[HSE06+D3] TiZrHf₂Se₈ in P2/m, 2D sheet, 2-layer stack: calculated bandgap energy = 0.8 eV
[r2SCAN+rVV10] Co₂BaB₂ in I4/mmm, (101) slab, thickness t = 13.7 Å: calculated bandgap energy = 0.0 eV
[DFT (PBEsol)] ZnCdSi₂P₄ in I4̄, Au atom occupying a Cd lattice site, 1 out of 5: substitution energy = 0.7 eV
[r2SCAN0] Sc₈Te₇Se₅ in Pm: calculated bandgap energy = 1.5 eV
[DFT (r2SCAN)] TiHf₂Mg₃N₆, (100) surface slab, ~13 Å thick, indexed on the ordered crystal's axes: E_vac − E_CBM = 2.8 eV
[DFT (LDA)] La₃PSe₂ in Immm (remark: doubtful: it includes the strain energy of another functional's geometry): E_form = -1.9 eV/atom
[r2SCAN+D3(BJ)] Hf₄S₅Te₃ in Pm, Se atom occupying a Te lattice site (site 3 of 3), 1 out of 6 (remark: doubtful): DOS near EF (about ±0.4 eV) = 0.127 states/eV per atom
[DFT (LDA)] Ba2MnPt3Sn4 in P-4m2, neutral Sn vacancy (site 2 of 3), 30-atom cell: DOS near EF (about ±0.4 eV) = 0.613 states/eV per atom, spin polarization around the Fermi energy = -3.38 %, total spin moment ms of the cell = 10.69 μ_B, largest atomic spin magnetic moment = 3.801 μ_B
[DFT (PBEsol)] AlB2-type chromium diboride, (112̄0) slab, thickness t = 5.9 Å: magnetic moment = 0.1 μB per atom
[r2SCAN+D3(BJ)] tetradymite-type Sb₂SeTe₂: calculated E_LUMO − E_HOMO = 0.178 eV
[hybrid DFT (HSE06)] orthorhombic perovskite GaYO₃: calculated bandgap energy = 5.8 eV
[DFT (r2SCAN)] Au₂CuLa in Cmcm: S-wave velocity of the polycrystalline material = 1.487 km s⁻¹, Debye temperature (elastic) = 179.1 K
[DFT (PBEsol)] Pt₃RhLa₂Si₄ in P4̄m2: G_VRH = 48.17 GPa, Young's modulus E in the Hill approximation = 131.2 GPa, elastic stiffness constant C11 = 243.5 GPa, elastic stiffness constant C12 = 86.25 GPa, elastic stiffness constant C13 = 134.5 GPa, elastic stiffness constant C33 = 229.9 GPa
[mTASK] zinc metatitanate (ZnTiO₃) in Cmc2₁: calculated Eg (direct) = 3.490 eV; vs experiment: ZnTiO3 (R-3): band gap = 3.06 eV
[HSEsol+SOC] InPtRhHf in I4̄m2, (100) slab, thickness t = 8.4 Å: workfunction = 4.4 eV
[hybrid DFT (HSE06)] BiBaS₂F in P4/nmm, (100) slab, thickness t = 10.3 Å: calculated Eg (direct) = 0.664 eV
[PBEsol+SOC] MnCaCsCl₆ in C2: largest atomic spin magnetic moment = 3.661 μ_B, highest atom-resolved orbital moment mL in absolute value = 0.003 μ_B
[HISS] Ni₂CoTiSi₂ in P2₁/m, (001) slab, thickness t = 13.9 Å: workfunction = 4.5 eV
[r2SCAN+rVV10] Ba2La2NiTe2O12 in R-3, neutral La vacancy, 38-atom cell, from the pure elements (remark: doubtful: it includes the strain energy of another functional's geometry): formation energy = 14.4 eV
[hybrid DFT (HSE06)] Ti₄GeSi in P4/mcc, neutral missing Ge atom, 24-atom supercell, elemental reference states (remark: doubtful: it includes the strain energy of another functional's geometry): formation energy = 3.0 eV
[HISS+SOC] ZrGe in Pnma, (110) surface, 3.4 Å film: DOS near EF (about ±0.2 eV) = 0.476 states/eV per atom
[vdW-DF-C09] BaTiO3 in Amm2, Zr substituting for Ti, 1 in 8: calculated widest gap in the density of states around EF = 2.296 eV, calculated E_LUMO − E_HOMO = 2.296 eV; vs experiment: undoped BaTiO3 (perovskite, P4mm): band gap = 3.3 eV (approximate)
[DFT (r2SCAN)] Sr₄SbAs in P4/mmm, Ca atom occupying a Sr lattice site, 1 out of 16: a = 5.367 Å, c = 7.637 Å, avg. dopant–NN distance (10 neighbors) = 3.567 Å, ΔV_atom/V_atom = -0.993 %
[DFT (r2SCAN)] kesterite CZTS, Hf atom occupying a Zn lattice site, 1 out of 5: a = 5.434 Å, c = 11.00 Å, avg. dopant–NN distance (4 neighbors) = 2.407 Å, ΔV_atom/V_atom = 2.371 %